Calculated properties

Formula & Space group & Method & Result \\
\hline
Y6Au2S & P21/c & r2SCAN meta-GGA & V$_{zz}$(Au) 24.3 ×10²¹ V/m²; gold electric field gradient (EFG) asymmetry parameter 0.73; absolute value of eQV_zz/h at the gold nucleus 322 MHz; highest Au NQR frequency 174 MHz \\
HfIrAl & Pnma & r2SCAN meta-GGA & V$_{zz}$(Ir) -28.9 ×10²¹ V/m²; iridium electric field gradient (EFG) asymmetry parameter 0.99 \\
BaIr$_2$Ga$_2$ & I4/mmm, #139 & r2SCAN meta-GGA & V$_{zz}$(Ir) 24.8 ×10²¹ V/m²; iridium electric field gradient (EFG) asymmetry parameter 0.00 \\
Mg$_4$Au & I4/m, #87 & r2SCAN meta-GGA & V$_{zz}$(Au) 3.64 ×10²¹ V/m²; gold electric field gradient (EFG) asymmetry parameter 0.00 \\